Calculated properties

| Crystal | Space group | Method | Bulk modulus [GPa] | experiment |
|---|---|---|---|---|
| cubic BTO | Pm-3m | PBEsol | 177 | bulk modulus = 200 GPa (cubic perovskite) |
| TiNbCN | P-6m2 | PET-OMat-S (machine-learned potential) | 215 | - |
| ordered Cd0.5Hg0.5S0.5Se0.5 | P3m1 | Stillinger-Weber (force field) | 59 | - |
| K4Na4AsPCl2 | Pm | PBEsol | 15 | - |
| Mg6TeSeO12 | R-3 | MACE-MPA-0+D3(BJ) (machine-learned potential) | 140 | - |
| ordered InSb0.25P0.75 | P-43m | PBEsol | 58 | - |
| In4AlP2As3 | I-4m2 | PBEsol | 63 | - |
| K2AgBi | Cmcm | PBE | 16 | - |
| ordered CsCd0.5Hg0.5Cl3 | Fm-3m | PET-MAD-S 1.6 (machine-learned potential) | 33 | - |
| ordered Na0.5K0.5Cl | P4/mmm | PBE | 20 | - |
| AuCu2Al | Pmmm | PBEsol | 150 | - |
| ordered Al0.5Ga0.5As0.5Sb0.5 | Pm | r2SCAN | 62 | - |